Computed values

Formula	Symmetry	System	Method	Calculated HOMO-LUMO energy gap ΔE_HL [eV]
WO3	P4/nmm	Hf substituting for W, 12.5% Hf	r2SCAN	0.000